First-principles data

With B2GP-PLYP-D3(BJ)//ωB97X-D3(BJ), we obtain for the gas-phase dissociative electron attachment e⁻ + Si(SiMe3)Cl2 → SiCl2 + SiMe3⁻ (remark: not checked against measurements) a thermodynamic energy threshold E_thr at 0 K of 1.08 eV.